r²SCAN run on Ti-Pd-Cu compound Ti2PdCu (I4/mmm, no. 139) finished: width of the photon-energy range with hyperbolic dispersion = 0.00 eV, average interband dielectric loss factor ε″ over the 800–2500 nm band = 35
r²SCAN run on Ba-Pt-In compound BaPtIn6 (P4/mmm, no. 123) finished: width of the photon-energy range with hyperbolic dispersion = 0.00 eV, average interband dielectric loss factor ε″ over the 800–2500 nm band = 33